First-principles data

Q: What does r2SCAN+rVV10 give for Cl_Si substitution at the coincidence-site-lattice interface between tetragonal MoSi2(110) and a graphene bilayer (solute on the most open Si site, 0.71 nm² per solute atom, 4:13 surface-cell match, 13.9° rotation, graphene strain 2.1% and 1.8%) (remark: not checked against measurements; an idealized interface, with no sites tried inside the graphene; the solute relaxes over 1 Å off that site)?
A: The ΔE_seg from a substitutional site in bulk MoSi2 (negative = attractive) is -3.83 eV.

Task: estimate the DFT-r2SCAN result for Ru_Si at the coincidence interface of tetragonal MoSi2(110) with 3C-SiC(111) terminated by Si (1 solute per 0.71 nm², 4:9 surface unit cell match, twist angle 0.1°, SiC strain -2% and -2.3%) (remark: not checked against measurements; an idealized interface, with no sites tried inside the SiC; may not be fully relaxed).
Answer: solute binding energy at the most stable site relative to a substitutional site in bulk MoSi2, negative if bound -3.22 eV

Q: What does RPBE give for S in place of Si at the CSL interface of tetragonal MoSi2(110) with β-Si3N4(0001) (1 solute per 0.53 nm², 3:1 surface unit cell match, twist angle 29.9°, Si3N4 strain 3.1% and 2.8%) (remark: not checked against measurements; an idealized interface, with no sites tried inside the Si3N4)?
A: The solute binding energy at the most stable site relative to a substitutional site in bulk MoSi2, negative if bound is -1.90 eV.

Q: What does RPBE give for substitutional Si on Mo sites at the (112)[1-10] symmetric tilt grain boundary of C11b-MoSi2 (a single antisite in a boundary cell of area 0.82 nm²) (remark: not checked against measurements; the antisite atom relaxes over 1 Å off that site)?
A: The solute binding energy at the most stable site relative to a substitutional site in bulk MoSi2, negative if bound is -2.21 eV.

Q: What does DFT-r2SCAN give for Cu substituting for Mo at the coincidence interface of tetragonal MoSi2(110) with Ti(0001) (substituting on the most open Mo site, one solute atom per 0.71 nm², matched at 4:9 surface cells, rotated by 0.1°, Ti strained by 2.8% and 2.5%) (remark: not checked against measurements; an idealized interface, with no sites tried inside the Ti)?
A: The ΔE_seg from a substitutional site in bulk MoSi2 (negative = attractive) is -2.61 eV.

Task: estimate the DFT-r2SCAN result for Si substituted for Mo at the coincidence heterointerface between (110)-oriented tetragonal MoSi2 and (110)-oriented bcc Ta (substituting on the most compressed Mo site, one antisite atom per 1.06 nm², matched at 3:7 surface cells, rotated by 24.7°, Ta strained by 1.4% and -3.1%) (remark: not checked against measurements; an idealized interface, with no sites tried inside the Ta).
Answer: ΔE_seg from a substitutional site in bulk MoSi2 (negative = attractive) -1.01 eV